Simulation summary

Be<sub>2</sub>YN<sub>2</sub>Cl (space group P-6m2, no. 187), +0.8% (0001) biaxial strain
functional: PBEsol
electron band mass: 1.04 m₀